Calculated properties

β-Ga2O3(010) surface without terminating groups, etch step *Ga + *OH + HBr(g) → *Ga-Br + H2O(g) (HBr turning OH into H2O; once the site has reacted with 1 HBr), 1.37 nm² surface cell by r2SCAN+rVV10 (remark: the surface is metastable, as it has a lower form) -> Ga-Br distance at the transition state (a bond that the reaction forms) 2.74 Å, O-H distance at the transition state (a bond that the reaction forms) 1.48 Å, scissile Br–H bond length in the transition structure 1.54 angstrom, transition-state O-Ga bond length, shorter of the two bonds broken 1.96 angstrom, transition-state O-Ga bond length, longer of the two bonds broken 2.14 angstrom, lower-bound value of the transition structure's imaginary frequency 207 cm^-1